DFT results

compound & system & method & z$_{max}$ − z$_{min}$ of the slab's atomic positions [Å] & smallest interatomic separation [Å] \\
\hline
(111) delta-titanium(II) hydride surface & 12.8 Å slab & GGA-PBE & 11.99 & 1.894 \\